crystal, system, theory, shortest Pd–Cu interatomic distance involving the solute [angstrom], Bader charge on the Pd solute atom [e], Voronoi cell volume of the Pd solute [Å3]
Pd impurity in the (111) Σ7 twist grain boundary of FCC Cu, "most stable site, one solute atom per 1.16 nm²", r²SCAN, 2.41, -0.38, 12.7